formula  case  theory  remark  result
an isolated pair of neutral Lu and Pb atoms  lowest electronic state found, head-on collision, by centre-of-mass energy  scalar-relativistic LDA  not checked against measurements; lacks spin-orbit coupling, which matters here  distance of closest approach (at 1 eV) 2.111 Å; distance of closest approach (at 3 eV) 2.013 Å; distance of closest approach (at 10 eV) 1.810 Å; distance of closest approach (at 30 eV) 1.564 Å; distance of closest approach (at 100 eV) 1.274 Å
an isolated pair of neutral V and Zr atoms  lowest electronic state found, head-on collision, by centre-of-mass energy  scalar-relativistic CCSD(T)  not checked against measurements; less sure, as one determinant describes the pair poorly  distance of closest approach (at 1 eV) 1.633 Å; distance of closest approach (at 3 eV) 1.565 Å; distance of closest approach (at 10 eV) 1.427 Å; distance of closest approach (at 300 eV) 0.802 Å
an isolated pair of neutral Hf and Tl atoms  lowest electronic state found, head-on collision, by centre-of-mass energy  scalar-relativistic CCSD(T)  not checked against measurements; lacks spin-orbit coupling, which matters here; less sure, as one determinant describes the pair poorly  distance of closest approach (at 30 eV) 1.579 Å